First-principles data

Calculations on LaYFe₂CSi₂ [No. 8] (+1.2% uniaxial strain along [010]) with HSE06 yield a density of states within about 0.2 eV of the Fermi energy of 0.270 states/eV per atom, an energy relative to the unstrained structure of 1.640 meV per atom and a uniaxial stress σ (positive in tension) of 2.686 GPa.
With LDA, we obtain for PtTa₂S₄Se₂ [No. 12] a density of states within about 0.2 eV of the Fermi energy of 0.150 states/eV per atom.
With HSE06, we obtain for TaCr2 [Fd-3m] a density of states within about 0.2 eV of the Fermi energy of 0.527 states/eV per atom, a shear modulus (VRH average) of 57.98 GPa, a Young's modulus E in the Hill approximation of 162.5 GPa, an elastic stiffness constant C11 of 311.8 GPa, an elastic stiffness constant C12 of 257.4 GPa and an elastic stiffness constant C44 of 95.64 GPa.
With r²SCAN, we obtain for VCu₃ [No. 194] a density of states within about 0.2 eV of the Fermi energy of 0.897 states/eV per atom and a largest on-site spin moment of 2.223 Bohr magnetons.
Calculations on Sb2GaP2As [Imm2] with WC yield a density of states within about 0.2 eV of the Fermi energy of 0.288 states/eV per atom.
With PBEsol, we obtain for V₄Mo₃Ru₂ [No. 164] (at 8 GPa) a density of states within about 0.2 eV of the Fermi energy of 0.682 states/eV per atom.
Calculations on BaAg₂As₂ [No. 139] (+0.8% uniaxial strain along [001]) with r²SCAN yield a density of states within about 0.2 eV of the Fermi energy of 0.347 states/eV per atom, an energy relative to the unstrained structure of 0.250 meV per atom and a uniaxial stress σ (positive in tension) of 0.397 GPa.
Calculations on BaTaO₂ [No. 12] with r²SCAN yield a density of states within about 0.2 eV of the Fermi energy of 0.815 states/eV per atom and a mean magnitude of the group velocity on the Fermi surface of 2.861 10⁵ m/s.
With PBEsol, we obtain for MoRuCo [No. 194] (+0.75% uniaxial strain along [1-100]) a density of states within about 0.2 eV of the Fermi energy of 0.668 states/eV per atom, an energy relative to the unstrained structure of 0.877 meV per atom and a uniaxial stress σ (positive in tension) of 3.092 GPa.
Calculations on Cu7Cd [Fm-3m] (at 5 GPa) with OFR2 yield a density of states within about 0.2 eV of the Fermi energy of 0.306 states/eV per atom.
With PBEsol, we obtain for hexagonal zirconium(II) oxide [No. 189] (+1.5% biaxial strain in the (0001) plane) a density of states within about 0.2 eV of the Fermi energy of 0.070 states/eV per atom, an energy relative to the unstrained structure of 5.728 meV per atom and an average in-plane normal stress (+ tensile, − compressive) of 4.712 GPa.
Calculations on Pt₂Ni₃Pb₄ [No. 156] with r²SCAN yield a density of states within about 0.2 eV of the Fermi energy of 0.504 states/eV per atom.